DFT results

* pyrochlore Sn2Gd2O7: rigid-ion Morse (force field) volume 13 A^3/atom
* Sc2LaS4I in P4/mmm, -3% uniaxial strain parallel to [100]: LDA volume 29 A^3/atom
* SnCdO3 in R32, (0001) biaxial strain, ε = -3%: PBE+D3(BJ) volume 13 A^3/atom
* ordered Hf0.5Zr0.5O2 in I4_1/a: PET-MAD-S 1.6 (machine-learned potential) volume 11 A^3/atom
* CoMnF4 in Cmm2, +0.8% uniaxial strain parallel to [010]: PBE volume 13 A^3/atom
* Al3In3Sb3PAs2 in Cm: PBE volume 29 A^3/atom
* Au3Ag2Sn in C2/m: AM05 volume 18 A^3/atom
* Al2Mg3N4 in C2/c, (100) biaxial strain, ε = +2%: PBE volume 11 A^3/atom
* GaCdGeH in P3m1: PBE volume 19 A^3/atom
* WMoS4 in P-3m1, -1% biaxial strain in the (0001) plane: GFN1-xTB (tight binding) volume 17 A^3/atom
* Bi2InTl in P4/mmm: PBE volume 31 A^3/atom
* ordered Cr2S1.5Se1.5 in R3, +0.8% uniaxial strain parallel to [0001]: PBEsol volume 17 A^3/atom